{"compound": "2H-AlN", "system": "vacancy–Zn defect pair (V_Al–Zn_Al), charge -1, spin 3/2, about Cs symmetry, nucleus: Al with 4 N at 1.87 to 1.89 Å, 3.75 Å from the atom with the most spin, mean of 2 alike", "method": "HSE", "²⁷Al CQ [MHz]": -3.18, "asymmetry of the EFG tensor": 0.83, "Voronoi spin population of the atom [electrons]": 0.000, "atomic s spin population ρs (PAW sphere) [electrons]": -0.003, "PAW-sphere p spin population of the atom [electrons]": -0.005, "integrated d spin density inside the atomic PAW sphere [electrons]": 0.004}
{"compound": "α-Al2O3", "space_group": "R-3c", "system": "Ge–C defect pair (Ge_Al–C_O), charge 0, spin 1/2, about C1 symmetry, nucleus: Al with 5 O at 1.88 to 2.03 Å and 1 C at 1.91 Å, 1.91 Å from the atom with the most spin", "method": "PBEsol on HSE06 geometries", "²⁷Al CQ [MHz]": -12.9, "Voronoi spin population of the atom [electrons]": 0.011}